- Ti3Ta3Al2C4 [P-3m1], Zr substituting for Ta (6-fold site), 1 in 12: DFT-PBEsol average DOS within approximately ±0.4 eV of the Fermi level 0.312 states/eV per atom
- Fe3Sn(110) slab [Fm-3m, cubic], 4.2 Å film: DFT-PBEsol average DOS within approximately ±0.2 eV of the Fermi level 0.912 states/eV per atom, near-E_F spin polarization -28.72 %, highest spin magnetic moment among all atomic sites 2.427 μ_B